At the HISS level, a (100) slab of tetragonal SrCu₄Ga₄ [I4/m] (film thickness 8.3 Å) shows a theoretical band gap of 0.00 eV.
According to PET-OMat-S (machine-learned potential), tetragonal CuIn₅ [I4/mcm] has a c44 of 7.38 GPa, a Voigt-Reuss-Hill Poisson ratio ν_VRH of 0.393, a longitudinal sound speed in the polycrystalline material of 2.638 km s⁻¹, a transverse sound velocity v_t of the polycrystalline aggregate of 1.108 km s⁻¹ and a Debye temperature from elastic wave velocities of 128.3 K.